{"compound": "RbTaO2(OH)2", "space_group": "No. 157", "system": "wavelength: 1064", "method": "at 1064 nm, r2SCAN carried to HSE06's gap by Miller's rule", "largest effective nonlinear optical coefficient d_eff under phase matching at 1064 nm [pm/V]": 0.46, "d_eff²/n³ for phase-matched SHG at 1064 nm [pm²/V²]": 0.04, "powder SHG coefficient at 1064 nm [pm/V]": 3.64, "largest nonlinear optical coefficient d at 1064 nm with all waves polarised in the same direction [pm/V]": 7.11}
{"compound": "Li5Ti3Ge2B5O20", "space_group": "No. 5", "system": "wavelength: 1064", "method": "at 1064 nm, r2SCAN carried to HSE06's gap by Miller's rule", "largest effective nonlinear optical coefficient d_eff under phase matching at 1064 nm [pm/V]": 0.00, "d_eff²/n³ for phase-matched SHG at 1064 nm [pm²/V²]": 0.00, "powder SHG coefficient at 1064 nm [pm/V]": 3.31, "largest nonlinear optical coefficient d at 1064 nm with all waves polarised in the same direction [pm/V]": 4.53}